formula	system	theory	remark	mean Fermi velocity v_F [×10⁵ m/s]
ilmenite-type AgBiO3	r2SCAN-optimized geometry	LAK	its Fermi surface is small, so slight doping could change this greatly	2.58